First-principles data

According to harmonic transition-state theory on RPBE//rev-vdW-DF2, Mo(CO)(NO)(a) → Mo(CO)(a) + NO(a) on the molybdenum (321) surface has a log10 k$_{f}$(200 °C) in s⁻¹ of 5.5, a log10 k$_{f}$(300 °C) in s⁻¹ of 6.9, a log10 k$_{f}$(400 °C) in s⁻¹ of 7.8 and a 300 °C reverse rate constant per site at unit coverages, log10(k/s⁻¹) of 11.4. At the harmonic transition-state theory on r²SCAN+rVV10//rev-vdW-DF2 level, the reaction CH3NC(CH3)NCH* + O* → CH3NC(CH3)NC* + OH* on Ru(0001) (remark: the same calculation in rev-vdW-DF2 missed its lab check on barriers) shows a log10 of the forward reaction rate per site in s⁻¹ at unit coverages and 200 °C of -4.6, a log10 of the forward reaction rate per site in s⁻¹ at unit coverages and 300 °C of -1.5, a log10 of the forward reaction rate per site in s⁻¹ at unit coverages and 400 °C of 0.8 and a 300 °C reverse rate constant per site at unit coverages, log10(k/s⁻¹) of 3.5.